DFT results

crystal & case & method & remark & result \\
\hline
bare monoclinic ZrO2(-111) & reaction Zr(NMe2)4 → Zr(NMe2)3* + NMe2* (dissociative adsorption), 1.33 nm² cell & r2SCAN+rVV10 & - & highest occupied level of the slab relative to the vacuum level before the reaction -6.88 eV; position of the initial slab's lowest empty electronic state relative to E$_{vac}$ -2.72 eV \\
clean AlN(000-1)-2×2 with Al adatoms & reaction AlCl3(g) → AlCl2* + Cl* (dissociative adsorption; AlCl2 goes to the N rest atom and Cl to the Al adatom) at an adatom and the nearest rest atom (bare Al and bare N), 1.00 nm² cell & r2SCAN+rVV10 & its k-points omit Γ, so the gap may be too wide & highest occupied level of the slab relative to the vacuum level before the reaction -4.38 eV; position of the initial slab's lowest empty electronic state relative to E$_{vac}$ -2.69 eV \\
β-Si3N4(0001) with 6.0 NH2 and 6.0 NH per nm² & reaction N-H* + InCp → N-In* + CpH (first ligand exchange), 1.50 nm² cell & r2SCAN+rVV10 & - & highest occupied level of the slab relative to the vacuum level before the reaction -4.24 eV; position of the initial slab's lowest empty electronic state relative to E$_{vac}$ -0.54 eV; E$_{HOMO}$ − E$_{vac}$ of the slab after the reaction step with any gaseous product removed -4.51 eV; slab LUMO energy relative to vacuum after the reaction step (any gaseous product removed) -1.41 eV \\
hydroxylated monoclinic HfO2(001), with 7.6 bridging OH per nm² & reaction O-H* + O-GaMe2* → (O)2GaMe* + CH4 (later ligand exchange; following O-H* + GaMe3 → O-GaMe2* + CH4; the grafted Ga is bonded to two O of the surface), 1.06 nm² cell & r2SCAN+rVV10 & may be largely strain & E$_{HOMO}$ − E$_{vac}$ of the slab after the reaction step with any gaseous product removed -6.60 eV; slab LUMO energy relative to vacuum after the reaction step (any gaseous product removed) -2.04 eV; outward dipole of the supercell after the reaction and removal of any gaseous by-product, minus that of the pre-reaction surface 0.14 e Å \\
clean Si(001)-2×1 & reaction GeH3C4H9(g) → GeH2C4H9* + H* (dissociative adsorption) at neighbouring atoms of two dimers in one row (bare Si and bare Si), 2.36 nm² cell & r2SCAN+rVV10 & its k-points omit Γ, so the gap may be too wide & highest occupied level of the slab relative to the vacuum level before the reaction -5.35 eV; position of the initial slab's lowest empty electronic state relative to E$_{vac}$ -4.77 eV \\
clean AlAs(110) surface & reaction Be (adatom) + Al (top layer) → Be (top layer) + Al (adatom) (incorporation of an adatom), 1.36 nm² supercell & r2SCAN+rVV10 & its k-points omit Γ, so the gap may be too wide & highest occupied level of the slab (with Be as an adatom, relative to vacuum) -5.24 eV; lowest unoccupied level of the slab (with Be as an adatom, relative to vacuum) -3.87 eV; highest occupied level of the slab (with Be in the top layer, and the Al atom that it displaced as an adatom nearby, relative to vacuum) -5.35 eV; lowest unoccupied level of the slab (with Be in the top layer, and the Al atom that it displaced as an adatom nearby, relative to vacuum) -3.77 eV \\
hydroxylated α-Al$_2$O$_3$(0001), with 15.3 bridging OH per nm² & reaction O-H* + O-Al(OMe)2* → (O)2Al(OMe)* + MeOH (later ligand exchange; following O-H* + Al(OMe)3 → O-Al(OMe)2* + MeOH; the grafted Al is bonded to one O and two OH of the surface), 1.37 nm² supercell & r2SCAN+rVV10 & - & highest occupied level of the slab relative to the vacuum level before the reaction -5.73 eV; position of the initial slab's lowest empty electronic state relative to E$_{vac}$ -0.84 eV; change in outward electric dipole moment per cell on forming the activated complex from the unreacted surface 0.25 e Å \\
clean GaP(110) surface & reaction As2(g) → As2* (adsorption of a growth species), 1.25 nm² supercell & r2SCAN+rVV10 & its k-points omit Γ, so the gap may be too wide & highest occupied level of the slab before adsorption, relative to vacuum -5.79 eV; LUS of the slab before adsorption vs. E$_{vac}$ -3.92 eV; E$_{HOMO}$ (vs. vacuum) of the slab with the adsorbed molecule -5.84 eV; bottom of the unoccupied states of the slab with the molecule adsorbed, relative to the vacuum level -4.24 eV \\